Simulation summary

At the ωB97M-V//ωB97X-D3(BJ) level, the dissociative (e,2e) reaction of gas-phase GeHF2 leading to neutral GeHF and the F⁺ ion (remark: not checked against measurements) shows a reaction threshold energy from thermochemistry at 0 K of 21.19 eV.
At the scalar-relativistic PBE0 level, a single gas-phase pair of neutral N and Bi atoms (zero of energy at infinitely separated atoms, lowest electronic state obtained) (remark: not checked against measurements) shows an interaction potential at an internuclear distance of 0.5 Å of 951.2 eV, an interaction potential at an internuclear distance of 0.6 Å of 537.3 eV and an interaction potential at an internuclear distance of 0.7 Å of 316.5 eV.
According to transition-state theory on r²SCAN+rVV10, H2 adsorbed on a full inhibitor layer of 3-hexyne (bound by hexyne → C6H9* + ½ H2; 3.4 per nm²) on bare W(110) (1.48 nm² cell) (remark: this method missed its lab check on layers' densities and losses) has a molecular desorption activation energy from the local Arrhenius slope at 250 °C of 0.37 eV, a log10 A (s⁻¹), molecular desorption, 250 °C of 15.0, a decadic logarithm of the molecular desorption rate constant in s⁻¹ at 150 °C of 10.5, a decadic logarithm of the molecular desorption rate constant in s⁻¹ at 250 °C of 11.4, a decadic logarithm of the molecular desorption rate constant in s⁻¹ at 350 °C of 12.0 and a decadic logarithm of the molecular desorption rate constant in s⁻¹ at 450 °C of 12.4.
According to r²SCAN+rVV10, C2H4 adsorbed on amorphous InGaZnO4 with 6.9 OH per nm² (coverage 0.86 per nm², intact) (remark: one small patch, and a learned potential made the glass; the surface is metastable, as it has a lower form; a bond of the surface opens) has a total Bader charge summed over the adsorbate atoms, net of nuclear charge of 0.13 e and a VL shift upon adsorption of -0.22 eV.
According to B2GP-PLYP-D3(BJ)//ωB97X-D3(BJ), the gas-phase ion-pair formation e⁻ + GeH(NMe2)2 → GeH(NMe2)⁺ + NMe2⁻ + e⁻ (remark: not checked against measurements) has a reaction threshold energy from thermochemistry at 0 K of 9.07 eV.
According to HSE06 on r²SCAN+rVV10 geometries, ZB Al0.67Sc0.33N containing silicon dopants on 18.8% of cation sites and compensating cation vacancies at a site fraction of 6.25% (no applied stress, one SQS realization with cell contents Al20Sc16Si9N48) (remark: this method missed its lab check) has a theoretical band gap (counting any defect levels) of 2.80 eV.
According to r2SCAN meta-GGA, Ti,C-codoped wurtzite Al0.67Sc0.33N with 8.33% of the cation sites occupied by Ti and 8.33% of the anion sites by C (stress-free, Al28Sc16Ti4C4N44 SQS supercell, one configuration, monodomain) (remark: the same calculation in r2SCAN+rVV10 missed its lab check) has a piezoelectric strain constant d33 of 28.9 pm/V, a piezoelectric strain constant d31 of -10.0 pm/V, a piezoelectric strain constant d15 of -1.6 pm/V and a clamped-film piezoelectric coefficient d33,f along c of 14.80 pm/V.
At the LAK level, MgNiGe (Pnma) (remark: not checked against measurements) shows a ρ₀λ product along a (constant mean free path approximation) of 21.2 ×10⁻¹⁶ Ω m², a b-axis ρ₀λ figure of merit in the constant-mean-free-path approximation of 10.2 ×10⁻¹⁶ Ω m², a ρ₀λ product along c (constant mean free path approximation) of 15.4 ×10⁻¹⁶ Ω m² and a direction-averaged ρ₀λ product (constant mean free path approximation) of 14.3 ×10⁻¹⁶ Ω m².
According to a mean-field microkinetic model on rev-vdW-DF2 (worse than guessing on published processes), thermal ALD of Ru on Ru(0001) from Ru(acac)3, then O3 (doses: 10 Pa for 2 s then 100 Pa for 10 s, with 5 s purges, acac: acetylacetonate) (remark: this model missed its lab check; the model has no sink for the precursor's carbon, so any that stays limits growth; no growth of Ru, with solid RuO2 favoured; that may be false, as this functional puts deposition too far uphill) has a net Ru gain per ALD cycle at a substrate temperature of 100 °C of 0.00 atoms/nm².
At the DFT-LDA level, tetragonal (P42/nmc) HfO2 with Te on 3.12% of the cation sites (stress-free, one quasi-random Hf31TeO64 cell) (remark: the same calculation in r2SCAN+rVV10 missed its lab check; the cell is held, and may deform if free; linear only in small fields; functionals disagree widely) shows an average low-frequency dielectric constant at constant strain of 59.6, a lowest principal static κ at fixed strain of 20.8, an intermediate principal value of the clamped static dielectric tensor of 74.9 and a highest principal static relative permittivity at constant strain of 83.2.
According to r²SCAN+rVV10//PBE0-D3(BJ), the gas-phase reaction CH3CH2NHCH3 → CH3NH2 + C2H4 (remark: not checked against measurements) has a molar reaction enthalpy at 298 K of 88.8 kJ/mol.
At the scalar-relativistic ωB97M-V level, an isolated pair of neutral Ti and Cr atoms (lowest electronic state found, relative to the separate atoms) (remark: not checked against measurements) shows an interaction potential at an internuclear distance of 0.5 Å of 1000.0 eV, an interaction potential at an internuclear distance of 0.6 Å of 528.1 eV, an interaction potential at an internuclear distance of 0.7 Å of 282.5 eV, an interaction potential at an internuclear distance of 0.8 Å of 157.8 eV, an interaction potential at an internuclear distance of 0.9 Å of 90.92 eV and an interaction potential at an internuclear distance of 1 Å of 53.29 eV.